SrYBS4 [P21/m] by r2SCAN => electrons per atom (filled shells, Y 4d) 1.7, electrons per atom (filled shells, B 2p) 2.3, electrons per atom (filled shells, S 3p) 4.8, band centre from the valence band top (filled shells, S 3p) -2.54 eV
trigonal Ga<sub>2</sub>Mg<sub>2</sub>Te<sub>2</sub>S<sub>3</sub> [P-3m1, trigonal] by r²SCAN+rVV10 => electrons per atom (filled shells, Ga 4s) 1.1, band centre from the valence band top (filled shells, Ga 4s) -7.35 eV, electrons per atom (filled shells, Ga 4p) 1.9, electrons per atom (filled shells, Te 5s) 1.7, band centre from the valence band top (filled shells, Te 5s) -10.83 eV, electrons per atom (filled shells, Te 5p) 4.2
monoclinic Sn<sub>5</sub>Co<sub>2</sub>Ce<sub>4</sub> [C2/m, monoclinic] by r2SCAN => electrons per atom (filled shells, Sn 5s) 1.4, band centre from the Fermi level (filled shells, Sn 5s) -7.43 eV, electrons per atom (filled shells, Sn 5p) 2.8, band centre from the Fermi level (filled shells, Sn 5p) -2.35 eV
monoclinic C<sub>16</sub>H<sub>15</sub>FN<sub>2</sub>Pd [C2/c, monoclinic] by r²SCAN+rVV10 => electrons per atom (filled shells, N 2p) 3.5, band centre from the valence band top (filled shells, N 2p) -5.73 eV, electrons per atom (filled shells, H 1s) 0.7, band centre from the valence band top (filled shells, H 1s) -6.38 eV, electrons per atom (filled shells, Pd 4d) 8.7, band centre from the valence band top (filled shells, Pd 4d) -1.49 eV
monoclinic AgCu<sub>3</sub> [C2/c, monoclinic] by r2SCAN => electrons per atom (filled shells, Cu 3d) 9.8, band centre from the Fermi level (filled shells, Cu 3d) -2.78 eV, electrons per atom (filled shells, Ag 4d) 9.8, band centre from the Fermi level (filled shells, Ag 4d) -5.35 eV
monoclinic C<sub>16</sub>H<sub>32</sub>N<sub>2</sub>O<sub>9</sub> [C2, monoclinic] by r²SCAN+rVV10 => electrons per atom (filled shells, N 2p) 3.5, band centre from the valence band top (filled shells, N 2p) -4.05 eV
FePd9Al2 [P4/mmm] by r2SCAN => electrons per atom (filled shells, Fe 3d) 6.3, band centre from the Fermi level (filled shells, Fe 3d) -4.01 eV, electrons per atom (filled shells, Pd 4d) 9.3, band centre from the Fermi level (filled shells, Pd 4d) -2.88 eV, electrons per atom (filled shells, Al 3p) 1.9, band centre from the Fermi level (filled shells, Al 3p) -3.91 eV
monoclinic Ta<sub>12</sub>BaS<sub>16</sub> [Cm, monoclinic] by r2SCAN => electrons per atom (filled shells, Ba 5p) 6.0, band centre from the Fermi level (filled shells, Ba 5p) -14.87 eV, electrons per atom (filled shells, Ta 5d) 4.1, band centre from the Fermi level (filled shells, Ta 5d) -3.43 eV, electrons per atom (filled shells, S 3p) 4.5, band centre from the Fermi level (filled shells, S 3p) -5.16 eV
monoclinic ThCu<sub>2</sub>K<sub>2</sub>Te<sub>4</sub> [C2/m, monoclinic] by r²SCAN+rVV10 => electrons per atom (filled shells, K 3p) 6.0, band centre from the valence band top (filled shells, K 3p) -14.71 eV, electrons per atom (filled shells, Cu 3d) 9.8, band centre from the valence band top (filled shells, Cu 3d) -2.22 eV, electrons per atom (filled shells, Th 6d) 2.5, electrons per atom (filled shells, Th 5f) 0.6
rhombohedral YCe<sub>3</sub>Cs<sub>4</sub>Se<sub>8</sub> [R-3m, rhombohedral] by r²SCAN+rVV10 => electrons per atom (filled shells, Se 4p) 4.8, band centre from the valence band top (filled shells, Se 4p) -2.66 eV
triclinic LiCrVP<sub>2</sub>O<sub>8</sub>F<sub>2</sub> [P1, triclinic] by r²SCAN+U => electrons per atom (filled shells, Cr 3d) 4.0, band centre from the valence band top (filled shells, Cr 3d) -2.50 eV, electrons per atom (filled shells, V 3d) 2.9, band centre from the valence band top (filled shells, V 3d) -3.87 eV, electrons per atom (filled shells, P 3p) 1.0, band centre from the valence band top (filled shells, P 3p) -5.95 eV
Mg2AgBi [P4/mmm] by r2SCAN => electrons per atom (filled shells, Ag 4d) 9.9, band centre from the Fermi level (filled shells, Ag 4d) -5.27 eV, electrons per atom (filled shells, Bi 6s) 1.9, band centre from the Fermi level (filled shells, Bi 6s) -11.50 eV, electrons per atom (filled shells, Bi 6p) 4.5, band centre from the Fermi level (filled shells, Bi 6p) -3.36 eV
tetragonal Sn<sub>2</sub>PtSrSi [I4mm, tetragonal] by r2SCAN => electrons per atom (filled shells, Si 3p) 3.0, band centre from the Fermi level (filled shells, Si 3p) -3.32 eV
Mg2FeSbO6 [R3] by r²SCAN+U => electrons per atom (filled shells, Fe 3d) 5.6, band centre from the valence band top (filled shells, Fe 3d) -5.49 eV, electrons per atom (filled shells, Sb 5s) 0.7, band centre from the valence band top (filled shells, Sb 5s) -7.93 eV, electrons per atom (filled shells, Sb 5p) 1.1, band centre from the valence band top (filled shells, Sb 5p) -4.51 eV
Ca2SnS [R-3m] by r²SCAN+rVV10 => electrons per atom (filled shells, Sn 5s) 1.8, band centre from the Fermi level (filled shells, Sn 5s) -6.82 eV, electrons per atom (filled shells, Sn 5p) 3.4, band centre from the Fermi level (filled shells, Sn 5p) -1.46 eV, electrons per atom (filled shells, S 3p) 5.4, band centre from the Fermi level (filled shells, S 3p) -3.93 eV
monoclinic C<sub>6</sub>H<sub>8</sub>F<sub>12</sub>N<sub>4</sub>Ta<sub>2</sub> [P2<sub>1</sub>/c, monoclinic] by r²SCAN+rVV10 => electrons per atom (filled shells, Ta 5d) 2.0, band centre from the valence band top (filled shells, Ta 5d) -5.65 eV, electrons per atom (filled shells, C 2p) 2.8, band centre from the valence band top (filled shells, C 2p) -5.21 eV, electrons per atom (filled shells, N 2p) 3.4, band centre from the valence band top (filled shells, N 2p) -6.77 eV
orthorhombic ZnPtPdSr<sub>2</sub> [Imm2, orthorhombic] by r2SCAN => electrons per atom (filled shells, Pd 4d) 9.6, band centre from the Fermi level (filled shells, Pd 4d) -2.97 eV, electrons per atom (filled shells, Pt 5d) 9.4, band centre from the Fermi level (filled shells, Pt 5d) -3.02 eV, electrons per atom (filled shells, Zn 3d) 10, band centre from the Fermi level (filled shells, Zn 3d) -7.34 eV
triclinic Cr<sub>4</sub>Si<sub>4</sub>O<sub>13</sub> [P-1, triclinic] by r²SCAN+U => electrons per atom (filled shells, Cr 3d) 4.2, band centre from the valence band top (filled shells, Cr 3d) -2.61 eV, electrons per atom (filled shells, Si 3p) 0.9, band centre from the valence band top (filled shells, Si 3p) -6.79 eV, electrons per atom (filled shells, O 2p) 5.1, band centre from the valence band top (filled shells, O 2p) -5.16 eV
orthorhombic Zn<sub>4</sub>Sr<sub>3</sub>Ge<sub>4</sub> [Immm, orthorhombic] by r2SCAN => electrons per atom (filled shells, Zn 3d) 10, band centre from the Fermi level (filled shells, Zn 3d) -7.74 eV, electrons per atom (filled shells, Ge 4s) 1.7, band centre from the Fermi level (filled shells, Ge 4s) -8.77 eV, electrons per atom (filled shells, Ge 4p) 4.0, band centre from the Fermi level (filled shells, Ge 4p) -2.62 eV
SrPd2SbAs [P4/nmm] by r2SCAN => electrons per atom (filled shells, Pd 4d) 9.3, band centre from the Fermi level (filled shells, Pd 4d) -3.31 eV, electrons per atom (filled shells, Sb 5s) 1.6, band centre from the Fermi level (filled shells, Sb 5s) -9.79 eV, electrons per atom (filled shells, Sb 5p) 3.8, band centre from the Fermi level (filled shells, Sb 5p) -3.16 eV
EuCrPoO6 [P-31c] by r2SCAN => electrons per atom (filled shells, Eu 5d) 1.0, band centre from the Fermi level (filled shells, Eu 5d) -3.84 eV, electrons per atom (filled shells, Eu 4f) 6.3, band centre from the Fermi level (filled shells, Eu 4f) -1.08 eV, electrons per atom (filled shells, Cr 3d) 4.0, band centre from the Fermi level (filled shells, Cr 3d) -2.54 eV
monoclinic C<sub>5</sub>H<sub>5</sub>CuIN<sub>3</sub>O<sub>2</sub> [P2<sub>1</sub>/c, monoclinic] by r²SCAN+rVV10 => electrons per atom (filled shells, N 2p) 3.0, band centre from the valence band top (filled shells, N 2p) -7.18 eV, electrons per atom (filled shells, H 1s) 0.5, band centre from the valence band top (filled shells, H 1s) -7.94 eV, electrons per atom (filled shells, I 5p) 5.4, band centre from the valence band top (filled shells, I 5p) -3.05 eV
Sr6Ag2Au [P21/c] by r2SCAN => electrons per atom (filled shells, Ag 4d) 9.9, band centre from the Fermi level (filled shells, Ag 4d) -4.91 eV, electrons per atom (filled shells, Au 5d) 9.9, band centre from the Fermi level (filled shells, Au 5d) -5.07 eV
ErRh4B4 [P42/nmc] by r2SCAN => electrons per atom (filled shells, Er 5d) 1.9, band centre from the Fermi level (filled shells, Er 5d) -3.67 eV, electrons per atom (filled shells, Rh 4d) 8.1, band centre from the Fermi level (filled shells, Rh 4d) -3.63 eV, electrons per atom (filled shells, B 2p) 2.4, band centre from the Fermi level (filled shells, B 2p) -4.83 eV